Calculated properties

Li$_{8}$TeO$_{3}$ (Pm-3m) | r²SCAN (remark: doubtful) | direction-averaged hole mass m$_{h}$ (harmonic mean): 1.083 m₀
c-BP, -3% (111) biaxial strain | PBEsol+D3(BJ) | direction-averaged hole mass m$_{h}$ (harmonic mean): 0.282 m₀ | strain energy per atom: 32.14 meV atom⁻¹ | average in-plane normal stress (+ tensile, − compressive): -15.91 GPa